Simulation summary

[r2SCAN meta-GGA] amorphous 1:1:4 indium-gallium-zinc oxide, metal with a share of the trapped electrons at an O vacancy (charge 0) (remark: such values missed their lab check; a learned potential made the glass; some sites include a lasting rearrangement of the glass): size of the quadrupole coupling C_Q of ⁷¹Ga (mean over 12 sites where that is Ga) = 16.6 MHz, size of the quadrupole coupling C_Q of ⁷¹Ga (lowest of 12 sites where that is Ga) = 7.0 MHz, size of the quadrupole coupling C_Q of ⁷¹Ga (highest of 12 sites where that is Ga) = 33.2 MHz, scatter (1σ) of the size of the quadrupole coupling C_Q of ⁷¹Ga (over 12 sites where that is Ga) = 7.2 MHz
[LAK on r2SCAN geometries] amorphous 1:3:6 indium-gallium-zinc oxide, metal with a share of the trapped electrons at interstitial H (charge -1; with two electrons trapped on metals) (remark: such values missed their lab check; a learned potential made the glass; some sites may ionize in a larger cell; some sites include a lasting rearrangement of the glass; most sites are probably less stable than at charge +1): size of the quadrupole coupling C_Q of ⁷¹Ga (mean over 11 sites where that is Ga) = 20.9 MHz, size of the quadrupole coupling C_Q of ⁷¹Ga (lowest of 11 sites where that is Ga) = 11.3 MHz, size of the quadrupole coupling C_Q of ⁷¹Ga (highest of 11 sites where that is Ga) = 28.0 MHz, scatter (1σ) of the size of the quadrupole coupling C_Q of ⁷¹Ga (over 11 sites where that is Ga) = 4.6 MHz
[LAK on r2SCAN geometries] amorphous 2:1:2 indium-gallium-zinc oxide, metal with a share of the trapped electrons at an O vacancy (charge 0) (remark: such values missed their lab check; a learned potential made the glass; some sites may ionize in a larger cell; some sites include a lasting rearrangement of the glass): size of the quadrupole coupling C_Q of ⁷¹Ga (highest of 16 sites where that is Ga) = 34.6 MHz, scatter (1σ) of the size of the quadrupole coupling C_Q of ⁷¹Ga (over 16 sites where that is Ga) = 6.1 MHz, size of the quadrupole coupling C_Q of ⁷¹Ga (mean over the 13 sites where it's bonded to 3 O) = 19.0 MHz
[HSE06 on r2SCAN geometries] a-Ga₂O₃, nearest metal to an H on metal at an O vacancy holding one H (charge -1; with two electrons trapped on metals) (remark: such values missed their lab check; a learned potential made the glass; some sites aren't minima in HSE06; some sites include a lasting rearrangement of the glass): size of the quadrupole coupling C_Q of ⁷¹Ga (mean over 24 sites where that is Ga) = 25.7 MHz, size of the quadrupole coupling C_Q of ⁷¹Ga (lowest of 24 sites where that is Ga) = 11.8 MHz, size of the quadrupole coupling C_Q of ⁷¹Ga (highest of 24 sites where that is Ga) = 48.8 MHz, scatter (1σ) of the size of the quadrupole coupling C_Q of ⁷¹Ga (over 24 sites where that is Ga) = 9.3 MHz, size of the quadrupole coupling C_Q of ⁷¹Ga (mean over the 7 sites where it's bonded to 3 O and 1 H) = 24.2 MHz, size of the quadrupole coupling C_Q of ⁷¹Ga (mean over the 16 sites where it's bonded to 4 O and 1 H) = 26.1 MHz
[HSE06 on r2SCAN geometries] amorphous 4:1:1 indium-gallium-zinc oxide, metal with a share of the trapped electrons at an O vacancy (charge 0) (remark: such values missed their lab check; a learned potential made the glass; some sites aren't minima in HSE06): size of the quadrupole coupling C_Q of ⁷¹Ga (mean over 8 sites where that is Ga) = 17.0 MHz, size of the quadrupole coupling C_Q of ⁷¹Ga (lowest of 8 sites where that is Ga) = 10.3 MHz, size of the quadrupole coupling C_Q of ⁷¹Ga (highest of 8 sites where that is Ga) = 22.9 MHz, scatter (1σ) of the size of the quadrupole coupling C_Q of ⁷¹Ga (over 8 sites where that is Ga) = 4.5 MHz